Formula; Symmetry; Theory; Magnetization M [μB per atom]
cesium chromium trichloride (CsCrCl3); Cmcm, No. 63; r2SCAN+U+rVV10; 0.00